Crystal & System & Method & Remark & ¹⁷O quadrupole coupling C_Q (eQV_zz/h) [MHz] & Asymmetry parameter of the nuclear quadrupole interaction \\
\hline
low-density a-InGaZnO4 (ρ = 4.75 g/cm³) & O atom (bonded to 1 Ga and 2 Zn; 3.70 Å from the defect) at an O vacancy (charge 0; the missing O was bonded to 1 In and 2 Ga; nearest metals Ga at 1.5 Å, In at 1.9 Å, Ga at 2.7 Å, Zn at 3.2 Å and Zn at 3.3 Å) & r2SCAN & such values missed their lab check; a learned potential made the glass & 4.80 & 0.04 \\